orthorhombic ZnGaAlO₄ (zinc gallium aluminum oxide) (space group Imma) | DFT-HSE06 (remark: or more) | least vertical distance from the electrons' band to the next, near its edge, in HSE06 3 eV
rhombohedral Al₃O₃(PO₄) (space group R3m) | DFT-HSE06 (remark: or more) | least vertical distance from the electrons' band to the next, near its edge, in HSE06 3 eV
monoclinic Ba₂Sn₃O₈ (barium tin oxide) (space group C2/m) | DFT-HSE06 (remark: or more) | least vertical distance from the electrons' band to the next, near its edge, in HSE06 3 eV
rock-salt CaO (space group Fm-3m) | DFT-HSE06 (remark: or more) | least vertical distance from the electrons' band to the next, near its edge, in HSE06 3 eV
rhombohedral CaCdO₂ (calcium cadmium oxide) (space group R3̄m) | DFT-HSE06 (remark: or more) | least vertical distance from the electrons' band to the next, near its edge, in HSE06 3 eV
tetragonal Mg₂SnGeP₄ (space group I4̄), carriers: electrons | DFT-HSE06 | least vertical distance from the electrons' band to the next, near its edge, in HSE06 0.13 eV | least vertical distance from the electrons' band to the next, near its edge, in HSE06, up to 5 eV 0.13 eV